rev-vdW-DF2 predicts that cyclo[C(CH$_2$CH$_3$)(SiI$_3$)CHCHCHCH]* on Ni-terminated δ-Ni$_2$Si(100) (b < a < c setting) (remark: this method missed its lab check on binding energies) has a harmonic free energy of adsorption at 10 Pa (200 °C) of -0.47 eV, a harmonic free energy of adsorption at 10 Pa (300 °C) of -0.14 eV and a harmonic free energy of adsorption at 10 Pa (400 °C) of 0.19 eV.

optB88-vdW//rev-vdW-DF2 gives Al(N(CH3)2)2(Me-amd) adsorbed on Al-terminated RuAl(100) (Me-amd: N,N'-dimethylacetamidinate) (remark: the same calculation in rev-vdW-DF2 missed its lab check on binding energies) a harmonic free energy of adsorption at 10 Pa (200 °C) of -1.01 eV, a harmonic free energy of adsorption at 10 Pa (300 °C) of -0.60 eV and a harmonic free energy of adsorption at 10 Pa (400 °C) of -0.20 eV.

RPBE//rev-vdW-DF2 predicts that Co(CO)4 adsorbed on Co(0001) (remark: the same calculation in rev-vdW-DF2 missed its lab check on binding energies; a ligand is bound by another atom than usual) has a harmonic free energy of adsorption at 10 Pa (200 °C) of 0.43 eV, a harmonic free energy of adsorption at 10 Pa (300 °C) of 0.76 eV and a harmonic free energy of adsorption at 10 Pa (400 °C) of 1.08 eV.

optB88-vdW//rev-vdW-DF2 predicts that HI on N/Ti-terminated TiN(100) (remark: the same calculation in rev-vdW-DF2 missed its lab check on binding energies) has a harmonic free energy of adsorption at 10 Pa (200 °C) of 0.63 eV, a harmonic free energy of adsorption at 10 Pa (300 °C) of 0.84 eV and a harmonic free energy of adsorption at 10 Pa (400 °C) of 1.05 eV.

r2SCAN+rVV10//rev-vdW-DF2 gives MoOI4 adsorbed on Si-terminated Mo3Si(110) (remark: the same calculation in rev-vdW-DF2 missed its lab check on binding energies) a harmonic free energy of adsorption at 10 Pa (200 °C) of -3.11 eV, a harmonic free energy of adsorption at 10 Pa (300 °C) of -2.81 eV and a harmonic free energy of adsorption at 10 Pa (400 °C) of -2.51 eV.

r2SCAN+rVV10//rev-vdW-DF2 predicts that N$_2$* on Al-terminated θ-CuAl$_2$(001) (remark: the same calculation in rev-vdW-DF2 missed its lab check on binding energies; the surface itself rearranges) has a harmonic free energy of adsorption at 10 Pa (200 °C) of 0.82 eV, a harmonic free energy of adsorption at 10 Pa (300 °C) of 1.07 eV and a harmonic free energy of adsorption at 10 Pa (400 °C) of 1.32 eV.

optB88-vdW//rev-vdW-DF2 predicts that HCHO on Hf/N-terminated HfN(100) (remark: the same calculation in rev-vdW-DF2 missed its lab check on binding energies; the program warned about an electronic state) has a harmonic free energy of adsorption at 10 Pa (200 °C) of -1.28 eV, a harmonic free energy of adsorption at 10 Pa (300 °C) of -1.03 eV and a harmonic free energy of adsorption at 10 Pa (400 °C) of -0.77 eV.

r2SCAN+rVV10//rev-vdW-DF2 predicts that the AlCl3 adsorbate on the Al/Co-terminated CoAl(110) facet (remark: the same calculation in rev-vdW-DF2 missed its lab check on binding energies; some starts fell apart, so it may be short-lived; the slab's lower magnetic state isn't used) has a harmonic free energy of adsorption at 10 Pa (200 °C) of -0.84 eV, a harmonic free energy of adsorption at 10 Pa (300 °C) of -0.60 eV and a harmonic free energy of adsorption at 10 Pa (400 °C) of -0.36 eV.

RPBE//rev-vdW-DF2 predicts that SiH3Br adsorbed on Si-terminated Mo5Si3(110) (remark: the same calculation in rev-vdW-DF2 missed its lab check on binding energies) has a harmonic free energy of adsorption at 10 Pa (200 °C) of 0.67 eV, a harmonic free energy of adsorption at 10 Pa (300 °C) of 0.92 eV and a harmonic free energy of adsorption at 10 Pa (400 °C) of 1.17 eV.

rev-vdW-DF2 gives CH3Cl adsorbed on Al-terminated Al3Ti(110) (remark: this method missed its lab check on binding energies) a harmonic free energy of adsorption at 10 Pa (200 °C) of 0.71 eV, a harmonic free energy of adsorption at 10 Pa (300 °C) of 0.90 eV and a harmonic free energy of adsorption at 10 Pa (400 °C) of 1.10 eV.

rev-vdW-DF2 predicts that HCl adsorbed on Si-terminated ZrSi2(021) (axes c < a < b) (remark: this method missed its lab check on binding energies; some starts fell apart, so it may be short-lived) has a harmonic free energy of adsorption at 10 Pa (200 °C) of 0.80 eV, a harmonic free energy of adsorption at 10 Pa (300 °C) of 1.00 eV and a harmonic free energy of adsorption at 10 Pa (400 °C) of 1.21 eV.

optB88-vdW//rev-vdW-DF2 predicts that CH3CN adsorbed on Ni(111) (remark: the same calculation in rev-vdW-DF2 missed its lab check on binding energies) has a harmonic free energy of adsorption at 10 Pa (200 °C) of -0.23 eV, a harmonic free energy of adsorption at 10 Pa (300 °C) of 0.03 eV and a harmonic free energy of adsorption at 10 Pa (400 °C) of 0.28 eV.